Simulation summary

formula  space group  system  theory  remark  result
W2C (ditungsten carbide)  #162  Sb_{C}, most stable of the symmetry-inequivalent sites  r2SCAN meta-GGA  -  Bader charge on Sb -0.21 e; μ(Sb) 0 μB; relaxation volume ΔV_rel 18.7 Å³; nearest Sb–W separation 2.44 angstrom
Ru2Al3  #139  vacancy-assisted antimony migration, Sb substituting for Ru together with an Ru vacancy as the initial state, whose lowest-energy solute-vacancy complex places Sb on an Al site  r2SCAN meta-GGA  -  Bader charge on Sb in the most stable configuration -1.03 e; m_Sb, lowest-energy state 0 μB; ground-state relaxation volume 10.4 Å³; minimum Sb-Ru distance in the ground state 2.58 angstrom; minimum Sb-Al distance in the ground state 2.72 angstrom
NbC (niobium monocarbide)  #225  Sb_{i} diffusion  r2SCAN meta-GGA  -  Bader charge on Sb in the most stable configuration -0.69 e; m_Sb, lowest-energy state 0 μB; ground-state relaxation volume 30.9 Å³; minimum Sb-Nb distance in the ground state 2.53 angstrom; minimum Sb-C distance in the ground state 3.05 angstrom
OsAl  #221  vacancy-assisted antimony migration, substitutional on the Al site, paired with V_Al  r2SCAN meta-GGA  -  QB(Sb, TS) from Bader charge analysis 0.69 e; Sb magnetic moment at the saddle point 0 μB; relaxation volume at the saddle point 7.7 Å³; d_min(Sb-Os) at the TS 2.61 angstrom; d_min(Sb-Al) at the TS 3.03 angstrom
interstitial Sb in amorphous Ru50Ti50  -  inserted into the largest voids, then relaxed, average over sites  r2SCAN meta-GGA  a learned potential made the glass  Bader charge of Sb at its equilibrium site -0.55 e; volume assigned to antimony at rest by Bader partitioning of the charge density 20.9 Å³; m_Sb at the local minimum 0 μB; nearest-neighbour distance from Sb at its equilibrium position 2.61 angstrom
Sb on Cu's site in amorphous Cu50Ta50  -  mean over sites  r2SCAN meta-GGA  a learned potential made the glass  Bader charge on the Sb atom -0.62 e; atoms-in-molecules (AIM) volume of Sb 20.7 Å³; Sb magmom 0 μB; dNN of Sb 2.51 angstrom
interstitial Sb in amorphous Ni60Nb40  -  inserted into the largest voids, then relaxed, average over sites  r2SCAN meta-GGA  a learned potential made the glass  Bader charge of Sb at the saddle point of the lowest-barrier hop -0.26 e; Bader volume of Sb at the saddle point of the lowest-barrier hop 19.6 Å³; atomic magnetic moment of Sb at the saddle of the minimum-barrier hop 0 μB; closest-atom distance from Sb at the transition state of the lowest-barrier diffusion hop 2.42 angstrom
low-cristobalite SiO2 (101) facet terminated by single silanols at 4.9/nm²  -  Sb atom (in I2Sb; bonded to 2 I, and to O of the surface) of the adsorbed product of the step O-H* + SbI3 → O-SbI2* + HI, adsorption density 0.61 nm⁻²  r²SCAN on r²SCAN+rVV10 geometries  the product may have lower forms; less sure, as electrons probably drifted into a level that the hole pulls down  final-state Bader charge of Sb, including the core-hole charge 1.55 e; adsorbate's uptake of Bader electrons in response to core ionisation (overstates the charge transfer) 0.23